{"compound": "ordered InGa0.5Al0.5O3", "space_group": "P-6m2", "method": "GGA-PBEsol", "remark": "doubtful", "harmonic average of the effective mass of holes over crystal directions [m_e]": 1.792}
{"compound": "HfGeSi2O8", "space_group": "P2", "system": "on the lattice of HfSnSi2O8", "method": "r²SCAN", "average electron effective mass [m_e]": 0.49}
{"compound": "Sr3Bi2O8", "space_group": "R-3m", "system": "in the Sr3V2O8 lattice", "method": "PBE0", "calculated band gap Eg [eV]": 3.46}
{"compound": "MgS", "space_group": "P6_3mc", "system": "-1% isotropic strain within the (0001) plane", "method": "GGA-PBEsol", "total (electronic + ionic) dielectric constant": 6.6, "expt.": "unstrained MgS (rock salt, Fm-3m): static permittivity 11"}
{"compound": "HfVS4", "space_group": "C2/m", "system": "FM state", "method": "PBE+D3(BJ)", "unit-cell edge length a [Å]": 12.68, "length of lattice vector b [Å]": 3.409, "c lattice constant [Å]": 5.919, "ρ_calc [g/cm^3]": 5.223, "average distance from each atom to its closest neighbor [Å]": 2.412, "lattice parameter β (conventional cell) [degrees]": 117.3}
{"compound": "otavite (CdCO3)", "system": "+4.5% isotropic strain within the (0001) plane", "method": "rVV10", "average electron effective mass [m_e]": 0.49}
{"compound": "ordered In2S0.5SeTe1.5", "system": "2D form", "method": "HSE06@PBE", "remark": "doubtful", "conduction band minimum below the vacuum level [eV]": 4.02}
{"compound": "HfSn2SiO8", "space_group": "Cmm2", "method": "LDA", "remark": "doubtful: it includes the strain energy of another functional's geometry", "formation enthalpy [eV per atom]": -2.69}